Within r²SCAN+rVV10, sodium hexabromorhenate (Na2ReBr6) (No. 136) is found to have a magnetization M of 0.0 μ_B/atom. AlCs4CuTe4 (No. 23) was studied in r2SCAN meta-GGA, where its magnetization M equals 0.0 μ_B/atom. Within r²SCAN+U, CoCuF7K (No. 4) is found to have a magnetization M of 0.2 μ_B/atom. ordered Cs2K0.5Li0.5GaF6 (No. 166) was studied in r2SCAN meta-GGA, where its magnetization M equals 0.0 μ_B/atom.